Computed values

| formula | space group | case | measured | method | remark | result |
|---|---|---|---|---|---|---|
| SnS2 | Fd-3m | - | SnS2 (berndtite, P-3m1): density = 4.5 g/cm³ (synthetic) | DFT (PBE) | - | lattice constant a 10.54 Å; density 4.144 g/cm³; mean distance to the nearest neighbour 2.602 Å; mean distance from S to its 3 nearest neighbours 2.602 Å |
| wurtzite GaP(10-10) surface | P63mc | 13.5 Å film | GaP (F-43m): surface energy = 0.94 J/m² ((110) face, fracture energy, fracture experiments) | DFT (PBE) | - | surface energy 0.64 J/m2 |
| ScVSn2 | Pmn21 | - | - | DFT (r2SCAN) | - | density of states within about 0.2 eV of the Fermi level 0.409 states/eV per atom; spin polarisation near the Fermi level -35.59 %; largest spin moment on one atom 1.796 μB |
| GaAlPAs | P3m1 | In substituting for Ga (next to 3 As and 1 P), 1 in 8 | - | DFT (r2SCAN) | - | lattice constant a 3.947 Å; lattice constant c 12.98 Å; mean distance from the doped site to its 4 nearest neighbours 2.545 Å; change in volume per atom 1.488 % |
| Bi4AsTe2Se2Br | Cm | - | - | PBE+D3(BJ) | - | density 7.677 g/cm³; mean distance to the nearest neighbour 2.905 Å; lattice constant a 19.61 Å; lattice constant b 4.230 Å; lattice constant c 7.385 Å; β of the conventional cell 97.59 ° |
| BiSbSeTe2 | R3m | 2D sheet, 1 layer | - | DFT (LDA) | doubtful | electron affinity 4.67 eV |
| ThCr2Si2-type BaPd2As2 | - | - | - | DFT (PBE) | - | density of states within about 0.4 eV of the Fermi level 0.514 states/eV per atom |
| BAlP2(11-20) surface | R3m | 8.8 Å film | - | revTPSS | - | electron affinity 4.63 eV |
| wurtzite MgTe | P63mc | - | band gap = 3.49 eV (β, wurtzite, direct) | HSE06@PBE | - | theoretical band gap 3.28 eV |
| TiClF(11-20) surface | P63/mmc | 8.1 Å film | - | DFT (LDA) | - | mean distance to the nearest neighbour 2.130 Å; distance between the film's outermost nuclei 7.814 Å; shortest distance between two atoms 2.008 Å |
| Pt3Pd2(100) surface | C2/m | 12.0 Å film | - | DFT (PBEsol) | - | mean distance to the nearest neighbour 2.692 Å; distance between the film's outermost nuclei 10.88 Å; shortest distance between two atoms 2.644 Å |
| HgZnS2 | P2 | - | - | RPBE+D3 | doubtful: it includes the strain energy of another functional's geometry | energy of formation -0.41 eV/atom |
| AuAlTe2(11-20) surface | P3m1 | 6.6 Å film | - | DFT (LDA) | - | theoretical smallest direct gap 0.546 eV |
| Co2Pd | P-3m1 | - | - | DFT (PBE) | - | lattice constant a 2.634 Å; lattice constant c 6.305 Å; density 9.829 g/cm³; mean distance to the nearest neighbour 2.498 Å; shortest distance between two atoms 2.430 Å |
| Sc2InN3 | I4/mmm | point defect Si_N (next to 4 In and 2 Sc), 1 in 15 | - | PW91 | - | largest spin moment on one atom 0.212 μB |
| Nb3WC4 | Pm-3m | neutral point defect W_Nb, 32-atom cell | - | DFT (LDA) | - | density of states within about 0.4 eV of the Fermi level 0.409 states/eV per atom |
| ordered InSbTe0.5Se2.5 | - | 2D sheet | - | DFT (r2SCAN) | doubtful | electron affinity 5.07 eV |
| TiNbCu2(100) surface | P2/m | 9.6 Å film | - | DFT (PBE) | doubtful: it includes the strain energy of another functional's geometry | surface energy 2.10 J/m2 |
| ordered InP0.5Sb0.5(11-20) surface | R3m | 8.9 Å film | - | DFT (PBE) | - | mean distance to the nearest neighbour 2.635 Å; distance between the film's outermost nuclei 7.771 Å; shortest distance between two atoms 2.551 Å |
| Si2CGe(11-20) surface | R3m | 6.9 Å film | - | DFT (PBE) | - | density of states within about 0.2 eV of the Fermi level 0.277 states/eV per atom |
| β-MoGe2 | I4/mmm | (101) surface, 6.2 Å film | - | DFT (r2SCAN) | - | work function 4.86 eV |
| rhombohedral ZnIn2S4 | R3m | 2D sheet, 1 layer | - | DFT (LDA) | doubtful | work function 6.77 eV |
| TiNbO4 | Cmmm | - | - | DFT (LDA) | - | density of states within about 0.2 eV of the Fermi level 0.591 states/eV per atom |
| SrCu2Sb2 | P4/nmm | (100) surface, 6.8 Å film | - | DFT (r2SCAN) | - | mean distance to the nearest neighbour 2.754 Å; distance between the film's outermost nuclei 4.942 Å; shortest distance between two atoms 2.555 Å |
| BiSb3Se4Te2 | Pm | 2D sheet, 2 layers | - | PBE+D3(BJ) | - | hole mass (harmonic mean over directions) 0.274 m_e |
| IrRhAl2(110) surface | P4/mmm | 10.5 Å film | - | DFT (PBEsol) | - | density of states within about 0.2 eV of the Fermi level 0.373 states/eV per atom |
| BiAs3SeTe5 | Cm | - | - | PET-MAD-S 1.6+D3(BJ) (machine-learned potential) | - | shear modulus (Hill average) 13.77 GPa; Young's modulus (Hill average) 34.90 GPa; highest zone-centre vibration of the computed cell 214.7 cm⁻¹; Poisson's ratio (Hill average) 0.267 |
| ordered CdSe0.5Te0.5(11-20) surface | R3m | 4.5 Å film | - | DFT (PBEsol) | - | surface energy 0.24 J/m2 |
| ordered Mg0.5Zn0.5Se(11-20) surface | R3m | 6.1 Å film | - | DFT (PBEsol) | - | ionization energy 5.83 eV |
| In2GaAl3Sb6 | C2 | - | - | DFT (PBE) | - | mean electron mass 0.02 m_e |
| ordered CuIn0.5Ga0.5O2(10-10) surface | P-3m1 | 5.4 Å film | - | DFT (PBEsol) | - | electron affinity 4.61 eV |
| ordered In0.8Ga0.2P0.4As0.6 | R3m | - | - | DFT (PBEsol) | without LO-TO splitting | top optical phonon 315 cm-1 |